formula  case  theory  remark  log10(R_Co(0001)/R_SiO2) for uptake at 150 °C  log10(R_Co(0001)/R_SiO2) for uptake at 250 °C
clean (0001) surface of cobalt in comparison with amorphous SiO2 bearing 4.1 OH per square nanometer  initial uptake of bis(cyclopentadienyl)cobalt after the inhibitor bis(dimethylamino)dimethylsilane (100 Pa; a layer with a one-molecule gap in each cell wherever it stays, which leaves Co(0001) with none), precursor supplied at 10 Pa  transition-state theory on rev-vdW-DF2//r2SCAN+rVV10 (no better than guessing on published processes)  this method missed its lab check on sticking probabilities; first steps on ideal surfaces, not a film's selectivity; one patch of a glass that a learned potential made; the slab has a lower form; this approach missed its lab check on selectivity; uptake on Co(0001) may be too high; uptake on SiO2 is rough  14.0  12.3